Ta$_{2}$Li$_{16}$ON$_{8}$ (space group R$\bar{3}$) by r2SCAN => shear modulus μ 68.1 GPa, tensile modulus 162 GPa, Poisson ratio (ν) 0.19, density 3.87 g/cc, bulk modulus 87.4 GPa, universal anisotropy 0.59
LaSc2Ga4 (space group Immm) by r2SCAN => size of the Sc NMR quadrupolar coupling C$_{Q}$ 8.87 MHz, highest zero-field quadrupole resonance frequency of the Sc nuclei 1.90 MHz
Hf$_{8}$C$_{3}$N$_{3}$S$_{2}$ (space group P$\bar{3}$m1) by r2SCAN => S-site V$_{zz}$ 4.60 ×10²¹ V/m², electric field gradient asymmetry η at the sulfur nucleus 0.00, size of the S NMR quadrupolar coupling C$_{Q}$ 7.71 MHz, highest zero-field quadrupole resonance frequency of the S nuclei 3.86 MHz
YRbF$_{4}$ (space group Cmcm) by r2SCAN => calculated minimum direct band gap 7.03 eV
SbPO$_{2}$Cl$_{6}$ (space group P2$_{1}$/c) by r2SCAN+rVV10 => electron effective mass along b 1.1 m₀, conduction-band effective mass at 12° from the c axis 3.1 m₀, effective mass of electrons at an angle of 12° to the normal of the (100) plane 6.2 m₀
Na2Zn(CO3)2 (space group R-3) by r2SCAN => volume per atom 10.4 Å^3/atom
UPaNa$_{2}$S$_{6}$ (space group P2$_{1}$/c) by HSE06 => calculated bandgap 2.23 eV
Sc4MgRu3 (space group P4/mmm), 99Ru Mössbauer spectrum by r2SCAN => ⟨δ⟩ relative to Ru metal -0.08 mm/s